First-principles data

HSE06 predicts that AlVSiO5 in Pnma, orthorhombic has an atomic volume of 11.2 Å³ per atom.

r2SCAN+rVV10 predicts that SnBiSbTe in R3m, rhombohedral has a G of 23 GPa and a Young modulus of 58 GPa.